formula; space group; system; theory; remark; result
Co3Ge; Fm-3m; -; GAM; -; "near-Fermi-level density of states (DOS, window half-width ≈ 0.2 eV) 1.191 states/eV per atom; average Fermi velocity 2.212 10⁵ m/s; spin polarization P close to the Fermi level -71.68 %; highest spin moment of any atom 1.837 μ_B"
CoPt2Cu; P4/mmm; -; PBEsol; -; lowest optical-branch frequency at the BZ center (negative for an imaginary mode) 87.53 1/cm
NaCaLuF6; P3, trigonal; -; HSE06; -; formation energy per atom -3.9 eV atom⁻¹
Ti6NbAl5; Cmmm, orthorhombic; +1.6% equibiaxial strain in (010); r2SCAN; -; "lattice constant a 4.594 Å; length of lattice vector b 13.49 Å; unit-cell edge length c 6.444 Å; density 4.282 g/cm^3; mean distance to the closest neighbouring atom 2.722 Å; min. Ti–1NN distance 2.682 Å"
RaCd2P2; P-3m1; -; PBEsol; -; formation energy per atom -0.5 eV atom⁻¹
BaIn4As2; C2/m, monoclinic; -; PET-OMAD-S (machine-learned potential); -; lowest optical-branch frequency at the BZ center (negative for an imaginary mode) 37.47 1/cm
Fe3CoNi8; Cmmm; -; PBEsol+DMFT; -; "largest local d moment surviving at long times in the paramagnet 2.458 μ_B; highest instantaneous on-site magnetic moment of the d electrons 2.704 μ_B"
SrH2F4; Fddd; on the lattice of CaH2F4; LDA; -; calculated energy gap 7.7 eV
Pb3GeTeSSe2; C2/m; -; MACE-MPA-0 (machine-learned potential); without LO-TO splitting; top zone-centre optical mode 194 1/cm
Na2BaSrB2O6; Cm, monoclinic; -; HSE06; -; "lattice constant a 9.387 Å; length of lattice vector b 5.486 Å; unit-cell edge length c 6.160 Å; density 4.139 g/cm^3; mean distance to the closest neighbouring atom 1.750 Å; conventional unit cell angle β 100.7 deg"
C10H6Cl2AuI4N2; P-1; -; r²SCAN+D3(BJ); -; formation energy per atom 0.0 eV atom⁻¹
MgCdSTe; R3m, rhombohedral; -; N12-SX; -; calculated energy gap 1.3 eV
Mn2Co3In; P-3m1, trigonal; -; SOGGA; -; "near-Fermi-level density of states (DOS, window half-width ≈ 0.4 eV) 0.823 states/eV per atom; spin polarization P close to the Fermi level 52.42 %; highest spin moment of any atom 2.852 μ_B"
FeCo4Ni2; R3m, rhombohedral; -1% equibiaxial strain in (0001); PBEsol; -; "lattice constant a 2.426 Å; unit-cell edge length c 42.55 Å; density 9.397 g/cm^3; mean distance to the closest neighbouring atom 2.426 Å; min. Ni–1NN distance 2.426 Å; distance from nickel to the furthest atom in its first coordination sphere 2.467 Å"
TaPt2Ni; Pmmn, orthorhombic; -; HSE06; -; "near-Fermi-level density of states (DOS, window half-width ≈ 0.2 eV) 0.343 states/eV per atom; GH 99.10 GPa; VRH-averaged elastic modulus E 265.3 GPa; Poisson's ratio νH in the Hill approximation 0.339; longitudinal sound velocity vl (polycrystalline) 4.725 km/s; isotropic aggregate VS 2.334 km/s"
Cd7STe6; R3m, rhombohedral; -; optPBE-vdW; doubtful: it includes the strain energy of another functional's geometry; formation energy per atom -0.4 eV atom⁻¹